First-principles data

We ran HSE06 ΔSCF on r2SCAN geometries on the P-P pair (P_{In}–P_{In}) in InP (indium phosphide) (charge -2, atom: P with 3 P at 2.16 to 2.23 Å, part of the defect) (remark: such values missed their lab check, which had only other elements; one k-point can split like atoms by about 0.3 eV) and found that its ΔEB(P 2p) relative to the perfect crystal is 0.89 eV.
We ran PBEsol ΔSCF on r2SCAN geometries on the Ga-P pair (Ga_{Si}–P_{Si}) in 4H-silicon carbide (4H polytype, charge 0, on the Si site with 4 C at 1.89 to 1.90 Å and the Si site with 4 C at 1.88 to 1.89 Å, atom: P with 4 C at 1.78 to 1.83 Å, part of the defect) (remark: such values missed their lab check, which had only other elements) and found that its P 2p core-level binding energy shift relative to substitutional P on the Si site in charge state +1 is -0.48 eV.
When Mg on Ga's site next to a vacancy of P in zinc-blende GaP [F-43m] (charge +2, atom: P with 3 Ga at 2.32 to 2.36 Å and 1 Mg at 2.41 Å, 2.4 Å from the defect) is calculated with HSE06 ΔSCF on r2SCAN geometries (remark: such values missed their lab check, which had only other elements; one k-point can split like atoms by about 0.3 eV), the ΔEB(P 2p) relative to the perfect crystal is 0.01 eV.